Calculated properties

Calculations on the reaction O-Mn(EtCp)* + H2S → O-Mn(SH)* + EtCpH (co-reactant's ligand exchange; following O-H* + Mn(EtCp)2 → O-Mn(EtCp)* + EtCpH; the grafted Mn is bonded to one O and one OH of the surface) on α-cristobalite SiO₂(101) with 4.9 Q3 silanols (single Si-OH) per nm² (1.63 nm² supercell) with r2SCAN+rVV10 (remark: this method missed its lab check on barriers) yield an E_a from the adsorbed state of 0.43 eV, an E_TS relative to separated reactants of -0.07 eV, a reverse barrier height with respect to the products in their adsorbed state of 0.58 eV and an effective energy barrier including the desorption step (largest climb from any state to any later state) of 0.86 eV. Calculations on the reaction F* + H* → HF(g) (recombinative desorption) at facing atoms of two dimer rows (Ge-F and Ge-H) on otherwise hydrogen-terminated Si(001)-2×1 surface (cell area 2.36 nm²) with r2SCAN+rVV10 (remark: this method missed its lab check on barriers; a state with two lone dangling bonds may have a lower, spin-polarized form) yield an activation energy E_a of 2.09 eV, a back-reaction barrier from the surface-bound products of 0.19 eV and an overall E_a (max. rise from any state to a later state, incl. desorption) of 2.10 eV. With rev-vdW-DF2//r2SCAN+rVV10, we obtain for the etch step (*Ge)Ge(OH)3 + H2O(g) + NH3(g) → *GeH + Ge(OH)4(g) + NH3(g) (H2O breaking the last Ge-Ge back bond, with NH3 as the proton's relay; once the site has reacted with 2 H2O) on Ge(110), with one H on each top Ge atom (1.36 nm² cell) (remark: r2SCAN+rVV10 missed its lab check on barriers) an E_a (from the adsorbed state) of 0.86 eV, a TS energy relative to isolated reactants of -0.12 eV and an overall E_a (max. rise from any state to a later one, incl. desorption) of 0.86 eV. With RPBE//r2SCAN+rVV10, we obtain for the reaction N-MoF5* + NH3 + NH3 → N-MoF4(NH2)* + NH3·HF (co-reactant's ligand exchange; following N-H* + MoF6 → N-MoF5* + HF; the grafted Mo is bonded to one N of the surface; one surface proton has also moved) on β-Si3N4(0001) with 6.0 NH2 and 6.0 NH per nm² (1.50 nm² cell) (remark: r2SCAN+rVV10 missed its lab check on barriers; the relay never takes the proton) an activation barrier, largest rise from a minimum to a saddle of 0.86 eV. With RPBE//r2SCAN+rVV10, we obtain for the reaction GeH2C4H9* → GeH2* + H* + CH2C(CH3)2(g) (β-hydride elimination; the group's β H atom goes to a surface Si atom that is three or more bonds from its site) at the two atoms of one dimer (Si-GeH2C4H9 and Si-H) on otherwise clean Si(001)-2×1 (2.36 nm² cell) (remark: not checked against measurements; a lower path may exist; the saddle covers only part of the step) an activation barrier, largest rise from a minimum to a saddle of 1.17 eV.